Simulation summary

Compound	System	Theory	Remark	Isotropic C-13 hyperfine coupling of the atom with the most spin (charge state -1) [MHz]
near-interface oxygen interstitial in SiO2/4H-SiC(11-20)	1.1 Å into the 4H-SiC from interface 2, bonded to 2 Si at charge 0, bonded to 2 Si at charge -2	HSE06 hybrid DFT	one site in one model; its rebonding leaves an atom further out short of a bond; its depth differs with its charge; this method missed its lab check	99.9